Calculated properties

Formula  System  Theory  Remark  log10 of the upper limit to the rate constant in s⁻¹ at 300 °C in 100 Pa of N₂
gas-phase reaction SiCl3N(C(CH3)(NCH3))(CH3) → SiCl3NC(CH3)(NCH3) + CH3  -  a collision-limit estimate on r²SCAN-D4//PBE0-D3(BJ) with Lindemann falloff  not checked against measurements  -9.4
the gas-phase reaction Rh(acac)(cod) → Rh(cyclo[CH2CH2CHCHCH2CHCHCH])(acac) + H  acac: acetylacetonate, cod: 1,5-cyclooctadiene  a collision-limit estimate on r²SCAN-D4//PBE0-D3(BJ) with Lindemann falloff  not checked against measurements  -14.4
gas-phase reaction Al(CH3CH(CH2)CH3)Cl2 → AlCl2 + CH3CH(CH2)CH3  -  a collision-limit estimate on PBE0-D3(BJ) with Lindemann falloff  not checked against measurements  -9.6
gas-phase reaction AlH2(CH3CH(CH3)O) → AlH(CH3CH(CH3)O) + H  -  a collision-limit estimate on CCSD(T)//PBE0-D3(BJ) with Lindemann falloff  not checked against measurements  -15.6
gas-phase reaction CoH(PF3)4 → Co(PF3)4 + H  -  a collision-limit estimate on ωB97M-V//PBE0-D3(BJ) with Lindemann falloff  not checked against measurements  -8.4
the gas-phase reaction CH3N(CH3)CHO → CH3N(CH2)CHO + H  -  a collision-limit estimate on ωB97M(2)//PBE0-D3(BJ) with Lindemann falloff  not checked against measurements  -18.9
gas-phase reaction PtF3 → PtF2 + F  -  a collision-limit estimate on CCSD(T)//PBE0-D3(BJ) with Lindemann falloff  not checked against measurements; spin-orbit coupling is treated only roughly  -6.6
gas-phase reaction MoOBr4 → MoOBr3 + Br  -  a collision-limit estimate on r²SCAN-D4//PBE0-D3(BJ) with Lindemann falloff  not checked against measurements  0.7
the gas-phase reaction MoHCp(CO)3 → MoCp(CO)3 + H  -  a collision-limit estimate on PBE0-D3(BJ) with Lindemann falloff  not checked against measurements  -8.8
gas-phase reaction Al(CH3CH(CH2)CH3)2(CH3O) → Al(CH3CH(CH2)CH3)2 + CH3O  -  a collision-limit estimate on r²SCAN-D4//PBE0-D3(BJ) with Lindemann falloff  not checked against measurements  -22.9
the gas-phase reaction Ni(CH2CHCH2)Cp → Ni(CH2CHCH2) + Cp  -  a collision-limit estimate on CCSD(T)//PBE0-D3(BJ) with Lindemann falloff  not checked against measurements; a large T1 diagnostic  -20.0
gas-phase reaction cyclo[C(CCH)CHCHCHCHCH] → cyclo[C(CCH)CHCCHCHCH] + H  -  a collision-limit estimate on PBE0-D3(BJ) with Lindemann falloff  not checked against measurements  -24.5